compound	symmetry	case	experiment	functional	remark	result
In$_{6}$N$_{5}$P	P3m1, no. 156	-	-	GFN1-xTB (tight binding)	-	G$_{VRH}$ 23.89 GPa; polycrystalline Young's modulus (Hill) 64.40 GPa; elastic tensor component C$_{11}$ 103.6 GPa; elastic tensor component C$_{12}$ 51.94 GPa; elastic tensor component C$_{13}$ 50.61 GPa; elastic tensor component C$_{33}$ 124.2 GPa
BiSeI (010)	Pnma, no. 62	4.2 Å thick film	-	MACE-MPA-0 (machine-learned potential)	-	surface energy per unit area 0.2 J m-2
SrAlSnH	P3m1	(11-20) surface, 8.9 Å film	-	r2SCAN meta-GGA	-	slab thickness between the outermost nuclei 8.954 Å; smallest interatomic separation 1.652 Å
NiPd (11$\bar{2}$0)	R$\bar{3}$m, no. 166	9.4 Å thick film	-	DFT (PBEsol)	-	magnetization M 0.5 μ_B/atom
wurtzite ZnTe	P6$_{3}$mc, no. 186	-	ZnTe (F-43m): formation enthalpy -28.5 kcal/mol (298 K)	DFT (PBEsol)	-	formation enthalpy -0.4 eV/atom
C	-	substitutional F in a sheet, substituted fraction x = 1/32	-	DFT (PBE)	doubtful: a label or description may not fit the structure that was computed	⟨d$_{NN}$⟩ (dopant site, 3-fold coordination) 2.036 Å
SnGeSb$_{4}$Te$_{8}$	C2/m, no. 12	neutral Sb vacancy (site 2 of 2), simulation box of 42 atoms	-	rVV10	-	mean outward NN displacement Δr around the defect -0.029 Å; largest atomic shift in the host crystal 0.276 Å
GaAlAsSb	P3m1	-	-	PET-OMAD-S (machine-learned potential)	-	average volume per atom 26 Å3/atom
L12 Ni3Fe	Pm-3m	(111) surface, 8.2 Å film	-	DFT (PBEsol)	doubtful: it includes the strain energy of another functional's geometry	surface energy per unit area 2.4 J m-2
PbCdSTe (11$\bar{2}$0)	R3m, no. 160	8.4 Å thick film	-	HSE06@PBE	-	ionization potential 5.3 eV
rock-salt AlN	-	-	-	PET-OMat-S (machine-learned potential)	-	highest zone-center phonon frequency of the computed cell 690.1 cm-1
MnP-type PdSi	Pnma	neutral Si-on-Pd antisite, 32-atom cell, Si-rich	-	PET-OMat-S (machine-learned potential)	-	E$_{form}$ 1.5 eV
Pd$_{2}$Pt$_{3}$	C2/m, no. 12	Ni on the Pd site, substituted fraction x = 1/12	-	DFT (PBE)	doubtful	electronic density of states near the Fermi level (within about 0.4 eV) 1.495 states/eV per atom; spin polarisation near the Fermi level -5.97 %
MoW$_{2}$S$_{6}$	Cm, no. 8	-	-	DFT-LDA	doubtful: it includes the strain energy of another functional's geometry	formation enthalpy -1.1 eV/atom
SnPb$_{2}$Hg (010)	Cm, no. 8	5.1 Å thick film	-	DFT (PBE)	doubtful: it includes the strain energy of another functional's geometry	surface energy per unit area 0.2 J m-2
Ga$_{2}$PAs	-	thin film exposing the (100) face, ~8 Å slab cut parallel to the {11-20} planes of the hexagonal parent structure	-	revPBE	-	EA 3.6 eV
SnKCsCl$_{6}$	F$\bar{4}$3m, no. 216	-	-	DFT (PBE)	-	electron effective mass 0.51 m_0
CuPt-ordered InGaSb2	R3m	(11-20) surface, 9.1 Å film	-	MACE-MPA-0+D3(BJ) (machine-learned potential)	-	surface energy per unit area 0.6 J m-2
TiO$_{2}$ (10$\bar{1}$1)	P3$_{2}$21, no. 154	7.8 Å thick film	TiO2 (phase not stated): ionisation energy 7.3 eV	HSE06 hybrid DFT	-	ionization potential 9.0 eV
Ga$_{2}$SrH$_{2}$ (11$\bar{2}$0)	P$\bar{3}$m1, no. 164	8.9 Å thick film	-	DFT (PBE)	doubtful	electronic density of states near the Fermi level (within about 0.2 eV) 0.206 states/eV per atom
Ti$_{2}$YS$_{4}$I	P4/mmm, no. 123	-	-	MACE-MPA-0 (machine-learned potential)	doubtful: it relaxed to a cell whose proportions differ from the given one's by over 8%	lowest zone-center optical phonon frequency (negative if imaginary) 32.22 cm-1
LuCsS$_{2}$	P6$_{3}$/mmc, no. 194	-	-	HSE06 hybrid DFT	-	calculated largest eigenvalue gap in the neighborhood of the Fermi level 3.063 eV; calculated highest occupied to lowest unoccupied eigenvalue gap 3.063 eV
21R-SiC	-	N on the C site (site 5 of 7), with 4.76% nitrogen	-	DFT (PBE)	-	lattice parameter a 3.089 Å; lattice parameter c 52.99 Å; ⟨d$_{NN}$⟩ (dopant site, 4-fold coordination) 1.913 Å; atomic volume change ΔΩ/Ω$_{0}$ -0.566 %
CsCl-type AlRh (110)	-	10.6 Å thick film	-	DFT (PBEsol)	-	E$_{vac}$ − E$_{F}$ 5.0 eV